DFT results

When Zr3NiSi3 (C2/m) is calculated with r²SCAN, the Zr 4d electron count per atom (filled states) is 3.2, the mean energy of the filled zirconium 4d states measured from the Fermi level is -2.27 eV, the Ni 3d electron count per atom (filled states) is 8.9, the mean energy of the filled nickel 3d states measured from the Fermi level is -2.45 eV, the Si 3p electron count per atom (filled states) is 3.0 and the mean energy of the filled silicon 3p states measured from the Fermi level is -3.55 eV.
When orthorhombic LaMoB4 (Pbam) is calculated with r²SCAN, the La 5d electron count per atom (filled states) is 2.0, the occupied La 5d band centre relative to the VBM is -3.41 eV, the La 4f electron count per atom (filled states) is 0.2, the occupied La 4f band centre relative to the VBM is -2.09 eV, the Mo 4d electron count per atom (filled states) is 4.9 and the occupied Mo 4d band centre relative to the VBM is -2.71 eV.
We ran r²SCAN on orthorhombic SrYbAl3O7 (Cmm2) and found that its Yb 5d electron count per atom (filled states) is 1.1, its occupied Yb 5d band centre relative to the VBM is -2.43 eV, its Yb 4f electron count per atom (filled states) is 13.1, its occupied Yb 4f band centre relative to the VBM is -1.19 eV, its Al 3p electron count per atom (filled states) is 0.7 and its occupied Al 3p band centre relative to the VBM is -3.02 eV.
We ran r2SCAN+rVV10 on orthorhombic Cs2NbTe3 (Cmcm) and found that its Cs 5p electron count per atom (filled states) is 6.0, its occupied Cs 5p band centre relative to the VBM is -9.22 eV, its Nb 4d electron count per atom (filled states) is 4.1, its occupied Nb 4d band centre relative to the VBM is -2.24 eV, its Te 5s electron count per atom (filled states) is 1.8 and its occupied Te 5s band centre relative to the VBM is -10.84 eV.